Simulation summary

Hf2ZrS6 [R-3, rhombohedral], two-dimensional (2D) nanosheet, 1 layer | HSE06@PBE | computed energy gap 2.14 eV